DFT results

Cs$_2$Pd$_3$S$_4$ (cesium palladium sulfide) in No. 69, (110) surface, 10.8 Å film by DFT-HSE06 (remark: doubtful: the run may have ended in a false, metastable or unconverged electronic or spin state) → computed band gap E$_g$ 0.0 eV
purple plague (AuAl$_2$), (311) surface, 5.4 Å film by DFT-PBEsol → computed band gap E$_g$ 0.0 eV; vs measured: bulk AuAl2 (Fm-3m): band gap = 0 eV (a metal, no gap)